- Cs3BrI2 [P4/mmm]: LDA (remark: without LO-TO splitting) highest Γ-point phonon frequency 98 1/cm
- Cu2SSe [P4mm]: LDA ΔHf -0.13 eV per atom